Simulation summary

| formula | symmetry | system | theory | remark | transverse orbital magnetoresistance Δρ/ρ (averaged over three axes, with field times mean free path at 100 T nm) [%] | transverse orbital magnetoresistance Δρ/ρ (averaged over three axes, with field times mean free path at 1000 T nm) [%] | longitudinal orbital magnetoresistance Δρ/ρ (averaged over three axes, with field times mean free path at 100 T nm) [%] | longitudinal orbital magnetoresistance Δρ/ρ (averaged over three axes, with field times mean free path at 1000 T nm) [%] |
|---|---|---|---|---|---|---|---|---|
| YVB4 | Pbam | r2SCAN structure, axes c < a < b | LAK + Boltzmann transport with a constant mean free path | not checked against measurements | 3.4 | 110 | 1.7 | 26 |